## cubic SrHfO3 (space group Pm-3m)
PW91 results
remark: doubtful: it includes the strain energy of another functional's geometry
energy of formation: -3.47 eV per atom
experiment: SrHfO3 (Pnma): formation enthalpy = -426.26 kcal/mol (298 K)